DFT results

Formula; Functional; Remark; Nearest-neighbor O–B distance in charge state 0 [Å]; Bader (QTAIM) charge of the O atom, q = 0 [e]; Spin magnetic moment per supercell, charge state -1 [Bohr magnetons]; Nearest-neighbor O–B distance in charge state -1 [Å]; Bader (QTAIM) charge of the O atom, q = -1 [e]; Spin magnetic moment per supercell, charge state -2 [Bohr magnetons]
vacancy of B beside O on N's site in free-standing monolayer h-BN; HSE06; such sites, shapes and spins missed their lab check; 1.38; -1.61; 1; 1.36; -1.62; 0.0